Calculated properties

PBEsol run on HfGeO4 (Pmn21), Ta substituting for Hf, 1 in 4 finished: lattice constant a = 3.065 Å, lattice constant b = 9.322 Å, lattice constant c = 4.634 Å, mean distance from the doped site to its 6 nearest neighbours = 2.006 Å, change in volume per atom = 0.254 %
SevenNet-0 (machine-learned potential) run on silver aluminum sulfide AgAlS2 (#156), point defect Cd_{Al}, site fraction 1/9 finished: substitution energy = 2.07 eV
rev-vdW-DF2 run on W2Ti2C3Si (#164) finished: density of states within about 0.4 eV of the Fermi level = 0.400 states/eV per atom
PBE+D3(BJ) run on ordered Zr0.5Ti0.5Te2 (#10), two-dimensional crystal, 2 layers thick finished: cleavage energy = 0.63 J/m2